According to DFT (r2SCAN), the hcp Re (112̄0) surface (thickness t = 12.4 Å) has a DOS within ~0.2 eV of EF of 0.795 states/eV per atom. At the DFT-PBEsol level, the Fe2P-type Pt₂Ge (101̄0) surface (thickness t = 17.6 Å) shows a DOS within ~0.2 eV of EF of 0.272 states/eV per atom. At the DFT (LDA) level, the (111) surface of NiTi2 [Fm-3m] (16.7 Å film) shows a DOS within ~0.2 eV of EF of 1.727 states/eV per atom. According to DFT (LDA), HfSnTe₃S [Pm, #6] (remark: doubtful) has a DOS within ~0.2 eV of EF of 0.296 states/eV per atom. According to DFT-PBE, the (10-10) surface of Hf2TiN3 [P-3m1] (8.1 Å film) has a DOS within ~0.2 eV of EF of 0.444 states/eV per atom. At the DFT-PBEsol level, the (0001) surface of hcp Fe [P63/mmc] (5.8 Å film) (remark: doubtful) shows a DOS within ~0.2 eV of EF of 1.244 states/eV per atom. At the WC level, the LuNiZnIn (110) surface [F4̄3m, #216] (thickness t = 9.1 Å) (remark: doubtful) shows a DOS within ~0.2 eV of EF of 0.650 states/eV per atom. According to r²SCAN+SOC, the beta-tin-type InSb (100) surface (thickness t = 11.6 Å) has a DOS within ~0.2 eV of EF of 0.338 states/eV per atom. At the DFT-PBEsol level, the (11-20) surface of SrSi2 [P-3m1] (4.0 Å film) (remark: doubtful) shows a DOS within ~0.2 eV of EF of 0.389 states/eV per atom. At the PW91 level, the CdO (001) surface [Fm3̄m, #225] (thickness t = 16.3 Å) shows a DOS within ~0.2 eV of EF of 0.043 states/eV per atom. According to DFT (r2SCAN), MoAs₂ [C2/m, #12] has a DOS within ~0.2 eV of EF of 0.312 states/eV per atom. At the revPBE level, the InScNBi (112̄0) surface [P3m1, #156] (thickness t = 5.3 Å) (remark: doubtful: the cells may differ in a second way, such as a distortion that only some of them made, so their differences needn't come from the stated change) shows a DOS within ~0.2 eV of EF of 0.280 states/eV per atom. According to DFT (r2SCAN), ZrTiC₂ [Pmmn, #59] has a DOS within ~0.2 eV of EF of 0.128 states/eV per atom. According to DFT (r2SCAN), a thin film exposing the (110) face of W (thickness ≈ 13 Å, Ag substituted for the outermost W) has a DOS within ~0.2 eV of EF of 0.596 states/eV per atom. According to MS2, α-Ti [P6₃/mmc, #194] has a DOS within ~0.2 eV of EF of 0.876 states/eV per atom. According to optB86b-vdW, the Ti₂CN (101̄0) surface [R3̄m, #166] (thickness t = 5.2 Å) has a DOS within ~0.2 eV of EF of 0.673 states/eV per atom. At the DFT-PBEsol level, HfZrTiN3 [Imm2] shows a DOS within ~0.2 eV of EF of 0.376 states/eV per atom. According to DFT-PBEsol, the (001) surface of AgZr2 [I4/mmm] (6.1 Å film) has a DOS within ~0.2 eV of EF of 1.788 states/eV per atom. At the DFT-PBEsol level, 2H-TaS₂ shows a DOS within ~0.2 eV of EF of 0.742 states/eV per atom. At the DFT (LDA) level, a two-dimensional structure of Ta₂PdS₆ [C2/m, #12] (N = 2 layers) shows a DOS within ~0.2 eV of EF of 0.156 states/eV per atom. At the DFT-PBEsol level, NiCu [C2/m, #12] shows a DOS within ~0.2 eV of EF of 0.978 states/eV per atom, a spin polarization near EF of -32.83 % and a highest spin magnetic moment among all atomic sites of 0.214 μB. At the WC level, MoPt2-type VPt₂ shows a DOS within ~0.2 eV of EF of 0.713 states/eV per atom and a ⟨vF⟩ of 4.493 10⁵ m/s. According to DFT (r2SCAN), the Ag₂In (112̄0) surface [R3̄m, #166] (thickness t = 6.3 Å) has a DOS within ~0.2 eV of EF of 0.401 states/eV per atom. According to optB88-vdW, the TaIrSi (010) surface [Pnma, #62] (thickness t = 3.8 Å) has a DOS within ~0.2 eV of EF of 0.788 states/eV per atom.